Calculations on YCu2O4 (space group C2/c) with PBEsol+U yield a highest polar longitudinal frequency of 637 cm-1. As measured, SrSe (Fm-3m) has a zone-centre LO phonon of 201 cm⁻¹. With r2SCAN and r2SCAN+rVV10, we obtain for rock-salt SrSe (space group Fm-3m) a highest polar longitudinal frequency of 206 cm-1. Calculations on IrTa(PO4)3 (space group P1) with r2SCAN and HSE06 yield a highest polar longitudinal frequency of 1247 cm-1. With r2SCAN meta-GGA, we obtain for Sr2Zn2As3 (space group C2/m) a highest polar longitudinal frequency of 222 cm-1. Calculations on bixbyite-type promethium sesquioxide with r2SCAN meta-GGA yield a highest polar longitudinal frequency of 575 cm-1. Calculations on Li2B6O9F2 (space group Cc) with r2SCAN meta-GGA yield a highest polar longitudinal frequency of 1576 cm-1. With r2SCAN+U and HSE06, we obtain for SrBi3Fe3TiO12 (space group R3) a highest polar longitudinal frequency of 766 cm-1. Calculations on Sr3CaIrO6 (space group R-3c) with PBEsol+U yield a highest polar longitudinal frequency of 582 cm-1. With r2SCAN meta-GGA, we obtain for Sr2ZnTeO6 (space group C2/m) a highest polar longitudinal frequency of 738 cm-1. Calculations on CdZnS2 (space group Pna2_1) with r2SCAN meta-GGA yield a highest polar longitudinal frequency of 331 cm-1. With r2SCAN meta-GGA, we obtain for CN (space group Pnnm) a highest polar longitudinal frequency of 1413 cm-1. With r2SCAN+U+rVV10 and HSE06, we obtain for Fe3(SO4)2(OH)5·2H2O (space group P1) a highest polar longitudinal frequency of 3718 cm-1.